| Crystal | Symmetry | System | Theory | Remark | Density of states within about 0.4 eV of the Fermi level [states/eV per atom] |
|---|---|---|---|---|---|
| Ga5N4As | R3m, rhombohedral | P dopant on a N site (PN) (site 2 of 4), site fraction 1/16 | HSE06 hybrid DFT | - | 0.056 |
| IrGe2 | Fm-3m, cubic | - | rev-vdW-DF2 | - | 0.442 |
| SnSi3CGe3 | Pmm2 | neutral Ge vacancy (next to 2 Si and 2 Sn), 32-atom cell | GGA-PBEsol | - | 0.218 |
| ordered Rh2ZnSn0.5Si0.5 | P4/mmm, tetragonal | neutral C interstitial (C_i), supercell size: 32 atoms | GGA-PBEsol | - | 0.312 |
| L12 VCo3 | - | Pb dopant on a vanadium site (Pb_V), site fraction 1/8 | GGA-PBEsol | - | 1.135 |
| Ba2LaZrO6 | C2/m | neutral Ba vacancy, 30-atom cell | HSE12s | doubtful: the cells may differ in a second way, such as a distortion that only some of them made, so their differences needn't come from the stated change | 0.652 |
| Ti3Nb2 | I4/mmm, tetragonal | - | r2SCAN meta-GGA | - | 1.524 |
| WSi5C6 | P2, monoclinic | N dopant on a C site (NC) (next to 3 Si and 1 W), site fraction 1/12 | GFN1-xTB (tight binding) | - | 0.445 |
| Ni9Ge2As | P4/mmm, tetragonal | Si dopant on a Ge site (SiGe), site fraction 1/8 | r2SCAN meta-GGA | doubtful: the average over energy may be far from the value at the Fermi level itself, and can even change the other way | 0.641 |
| W2Mo3AlN6 | P3m1, trigonal | neutral vacant Mo site (VMo) (site 3 of 3), supercell size: 48 atoms | DFT-LDA | - | 0.552 |
| hR24-WB3 | R-3m, rhombohedral | C dopant on a B site (CB), site fraction 1/24 | LAK | - | 0.117 |
| Ti4PdS8 | C2/m, monoclinic | neutral Pd interstitial (Pd_i), supercell size: 26 atoms | GGA-PBEsol | - | 0.385 |